Calculated properties

Formula	Symmetry	Case	Method	Remark	Result
perovskite SrTiO3:La,N (1 La_Sr + 1 N_O per 4 f.u.)	-	lowest-energy configuration found, zero stress, space group P1, pseudocubic axes with a ≤ b ≤ c	r²SCAN+rVV10	not checked against measurements	unit-cell edge length a 3.882 angstrom; lattice constant b 3.887 angstrom; c 3.953 angstrom; V/Z 59.64 Å3; mean interoctahedral B–X–B bond angle 167.6 deg; largest cell-angle deviation Δθ_max from 90° 0.2 deg
Ag	Fm-3m	Pt on Ag's site at the top of the slip by 1/6[11-2] on (111)	RPBE on r²SCAN geometries	not checked against measurements	segregation energy at the site closest to the fault plane (negative = bound) 0.037 eV; minimum segregation energy among sites near the fault, negative if attractive -0.001 eV
Al(CH3)3·(CH3)3CNH2 adduct preceding gas-phase protolysis to Al((CH3)3CNH)(CH3)2 and CH4	-	singlet state	ωB97X-D3(BJ)	-	entropy change from the isolated reactants at 298 K and 1 bar -177.5 J/(mol K); overall charge on the first reactant's atoms by Hirshfeld (stockholder) partitioning -0.33 e
layer-ordered wurtzite AlN with Sc on 50% of cation sites, filling one basal plane after the next adjacent one	-	σ = 0, Al24Sc24N48 supercell	HSE06	-	low-frequency dielectric constant for E ⊥ c, clamped cell 10.18; static dielectric constant parallel to c at constant strain, ε_∥^S 11.52
gaseous HfCl3	-	name: hafnium trichloride	B2GP-PLYP-D3(BJ)//ωB97X-D3(BJ)	not checked against measurements	vertical ionization potential 8.01 eV; adiabatic ionisation potential (AIP) 7.75 eV; EA_vert 1.31 eV; adiabatic electron affinity (AEA) 1.33 eV; vertical detachment energy of the anion 1.43 eV
atomic chlorine on the bare AlN(10-10) surface	-	at an adsorbate coverage of 1.08 per square nanometre	ωB97M-V//r²SCAN+rVV10	not checked against measurements	ΔE_ads (negative means binding) -2.99 eV; adsorption energy with respect to 1/2 Cl2(g) -1.74 eV
centrosymmetric orthorhombic HfO2 (space group Pbcn) with 3.12% of the cations replaced by Si and 3.12% of the O sites left vacant without charge compensation	-	relaxed lattice parameters and positions (zero stress), one Hf31SiO62 SQS, no configurational averaging	r²SCAN+rVV10	-	ECN of Si 2.0; average bond distance of Si to its bonded neighbors 1.785 angstrom; ECN of Hf 5.7; average bond distance of Hf to its bonded neighbors 2.076 angstrom; ECN of O 2.9; average bond distance of O to its bonded neighbors 2.069 angstrom
wurtzite GaN	P63mc	Cd on Ga's site next to a vacancy of N, net spin 0 μB at charge +2 and 1 μB at charge +1	r2SCAN	one charge is never the lowest (negative U); such values missed their lab check	photoluminescence linewidth at 0 K for recombination of a conduction-band electron with the defect in charge state +2 0.37 eV
Pca2₁ HfO2 with 6.25% Y on cation sites and 3.12% F on anion sites	-	relaxed lattice parameters and positions (zero stress), one Hf30Y2O62F2 SQS, no configurational averaging	r²SCAN+rVV10	not checked against measurements	direction-averaged optical permittivity 4.63
bare amorphous InGaZnO4	-	C atom (bonded to 2 H, O and C) of intact adsorbed EtOH, coverage 0.86 per nm²	PBEsol ΔSCF on r²SCAN+rVV10 geometries	its lab check passed, but had no case like this; one small patch, and a learned potential made the glass	BE(C 1s) relative to E_vac of the surface prior to adsorption (single-line experimental calibration) 292.58 eV
α-aluminium oxide	-	substitutional Zr impurity at the Al site adjacent to the H interstitial (Zr(Al)–H(i)), charge -1, C3 symmetry, local vibrational mode: the highest of 2, mainly a stretch of Zr-H	r2SCAN	-	proportion of the vibrational mode's kinetic energy localised on the hydrogen of the defect 0.99; angle between the c axis and the displacement of the defect H atom 2 deg
diamond cubic Si	Fd-3m	interstitial Mg, in its lowest form at each charge	DD-r²SCAN	unreliable, as a carrier is only weakly bound	elastic dipole P at charge 0, with P_ij = P δ_ij (positive for expansion of the host) 6.2 eV
4H-carborundum	P63mc	substitutional As impurity at the Si site adjacent to a C-on-Si antisite (As(Si)–C(Si)), 4H polytype, charge +1, C1 symmetry, local vibrational mode: the 5th highest of 6 found about its light atoms, mainly a stretch of C-C, in a phonon gap	r2SCAN	its lab check passed, but had no case like this; the defect has a further local mode, which wasn't calculated	Δω_harm (¹²C→¹³C at defect C) -3.0 cm-1; ¹²C→¹³C isotope shift of the harmonic frequency for one C atom 1.69 Å from the defect's C -12.3 cm-1
In-substituted ZnO (P63mc, Zn-site dopant fraction 6.25%, dopant concentration 2.6×10²¹ cm⁻³)	-	non-SOC calculation, ordered array of neutral impurities, host at its undoped r2SCAN lattice constants	r2SCAN	the same calculation in HSE06 missed its lab check	Burstein–Moss shift ΔE_BM (undoped host, rigid bands, same electron concentration) 1.998 eV; rigid-band electron optical effective mass of the undoped host at equal carrier density 0.584 m_e; unscreened Drude plasma frequency of the pure host with equivalent rigid-band electron doping 2.50 eV
O vacancy near the amorphous Al2O3/amorphous SiO2 interface	-	within a-Al2O3, 2.6 Å beyond interface 1, first shell of 3 Al	HSE06	one site in one model; one charge is only metastable; the glass itself may hold the carrier; this method missed its lab check; includes rebonding	vertical charge transition level above the VBM of amorphous Al2O3 (charge -1 → 0) 3.61 eV; reorganization energy in the final charge state, q = -1 → 0 2.37 eV; ΔQ = (Σ m_i ΔR_i²)^½ between charge states 0 and -1 8.4 amu^½ Å
attack of HF(aq) that breaks the Si–N bond of Si(OH)3-N(SiH3)2 (a cluster representing silicon nitride)	-	3 additional explicit water molecules, 1 M etchant, associative mechanism	PBE0-D3(BJ)/SMD//B3LYP-D4	this method missed its lab check	reactant-complex free energy at 25 °C, referenced to the free reactants 13.9 kJ mol⁻¹; ΔG(separated reactants → TS1) for Si-F formation with 2 H transfers at 25 °C 63.1 kJ mol⁻¹; G(first intermediate, adduct) − G(separated reactants) at 25 °C 42.6 kJ mol⁻¹; Gibbs free energy of the second transition state (H transfer) relative to the separated reactants at 25 °C 59.4 kJ mol⁻¹; second-intermediate free energy referenced to the free reactants (adduct, 25 °C) 21.8 kJ mol⁻¹; G(TS3, Si-N breaking) − ΣG(isolated reactants) at 25 °C 22.5 kJ mol⁻¹
wurtzite zinc monoxide	P63mc	H interstitial (H(i)), +1 charge state, excluding phonon scattering by free carriers, isotropic average	HSE06 (partly with r²SCAN force constants) + T-matrix and Boltzmann transport	the same calculation in r2SCAN missed its lab check on dopants that give free carriers; the defect's scattering is probably a little low; rough, as an atom is too loosely held to be harmonic	lattice contribution to the thermal conductivity at 300 K with 1 × 10¹⁷ defects per cm³ 54.0 W/m·K; phonon heat conductivity for 1 × 10¹⁸ defects per cubic centimetre at 300 K 53.1 W/m·K; lattice thermal conductivity κ_l (300 K, 1e19 defects/cm³) 47.5 W/m·K; κ_ph (T = 300 K, N_def = 1 × 10²⁰ cm⁻³) 31.5 W/m·K; lattice part of the thermal conductivity at 300 K with 1 × 10²¹ defects per cm³ 13.5 W/m·K
SiMe3(NEt2) adsorbed on TiN(111), with a full layer of O in the places of the next N, and H on one O in three	-	1.08 intact molecules per nm²	r²SCAN+rVV10	an idealized termination	net Bader charge of the adsorbate 0.11 e; change in surface work function due to the adsorbate -0.45 eV
bare W(110) versus amorphous Si3N4 with 4.3 NH2 and 4.3 NH per nm²	-	initial uptake of Mo(CO)6 after the inhibitor pyrrole (100 Pa; a layer with a one-molecule gap in each cell wherever it stays), precursor at 10 Pa	transition-state theory on rev-vdW-DF2//r²SCAN+rVV10 (no better than guessing on published processes)	this method missed its lab check on sticking probabilities; first steps on ideal surfaces, not a film's selectivity; one patch of a glass that a learned potential made; the slab has a lower form; this approach missed its lab check on selectivity; uptake on Si3N4 is rough; uptake on W(110) is rough	orders of magnitude by which uptake on W(110) is faster than on Si3N4 at 150 °C 9.2; orders of magnitude by which uptake on W(110) is faster than on Si3N4 at 250 °C 6.1
single gas-phase pair of neutral Zn and Lu atoms	-	lowest-lying state found, measured from the free-atom dissociation limit	scalar-relativistic MP2	not checked against measurements; less sure, as one determinant describes the pair poorly	V(r = 2 Å) 3.085 eV
amorphous In-Ga-Zn oxide (In:Ga:Zn = 1:3:2)	-	In atom (with a share of the trapped electrons; neighbours O at 2.14, 2.20 and 2.23 Å; nearest metal Ga at 2.60 Å; 2.33 Å from the defect) at an O vacancy holding one H (charge -1; as H on metal; the missing O was bonded to 1 In, 1 Ga and 1 Zn; nearest metals Zn at 1.8 Å, In at 2.3 Å, Ga at 2.8 Å, Zn at 3.2 Å and Ga at 3.5 Å)	r²SCAN ΔSCF	not checked against measurements; a learned potential made the glass; metals trap two of the electrons, and in HSE06 such forms are almost never as stable as charge +1; includes a lasting rearrangement of the glass; without the cell's charged background, about 0.2 eV higher per unit of positive charge	In 3d XPS binding energy shift vs. the mean over In atoms in the defect-free film -0.18 eV
ligand exchange reaction [Ni(H2O)6]²⁺ + C6H5N3 → [Ni(C6H5N3)(H2O)5]²⁺ + H2O in water	-	ligand, in any protonation state: benzotriazole	r²SCAN-D4/SMD//B3LYP-D4 with no outer waters	the same calculation in ωB97M-V/SMD missed its lab check; the method's mean absolute error on like measurements is 8.8 log units	log10 of the association constant at 25 °C 2.3
Zr-substituted wurtzite Al0.75Sc0.25N (cation-site fraction 18.8%) with compensating cation vacancies (cation-site fraction 6.25%)	-	relaxed lattice parameters and positions (zero stress), one Al24Sc12Zr9N48 SQS, no configurational averaging	PBEsol	the same calculation in r2SCAN+rVV10 missed its lab check	ε_∞ perpendicular to c 6.13; ε_∞,∥ 6.68
Pt2Si	I4/mmm	Pt on Si's site paired with one Si vacancy	r2SCAN	this method missed its lab check on diffusion in compounds	effective E_f of the defect in stoichiometric material at 300 °C 4.18 eV